Computed values

- elementary step cyclo[C(CHCH)CHCHCHCH]* + O* -> cyclo[C(CHC)CHCHCHCH]* + OH* on the Ni(111) surface: rev-vdW-DF2 (remark: this method missed its lab check) activation barrier from the separately adsorbed reactants 1.28 eV
- amorphous InGaZnO4 of low density (4.75 g/cm³), Zn atom (bonded to 4 O; 2.26 Å from the defect) at an O vacancy holding one H (charge -1; as H on metal; the missing O was bonded to 1 In, 1 Ga and 2 Zn; nearest metals Zn at 1.7 Å, Ga at 2.0 Å, Zn at 2.3 Å, In at 2.5 Å and Zn at 3.2 Å): HSE06 on r²SCAN geometries (remark: such values missed their lab check; a learned potential made the glass; it may ionize in a larger cell; metals trap two of the electrons, and in HSE06 such forms are almost never as stable as charge +1) quadrupole coupling C_Q of ⁶⁷Zn 21.3 MHz